According to r²SCAN, AgSbO3 (space group R-3c) has a volumetric mass density of 7.75 g/cm3, a formation energy ΔE_cp relative to the most competing phases of 87 meV per atom and an atomization energy per atom of 3.85 eV per atom.
At the r²SCAN with spin-orbit coupling level, SbSeI (space group Pnma) shows a r²SCAN spin-splitting energy ΔE at the VBM of 0.000 meV, a Rashba parameter at the VBM (r2SCAN) of 0.00 eV Å, a CBM spin splitting (r2SCAN) of 0.000 meV, a Rashba coupling strength α_R at the bottom of the conduction band in r2SCAN of 0.00 eV Å and a valley splitting at the valence band maximum (r2SCAN) of 0.000 meV.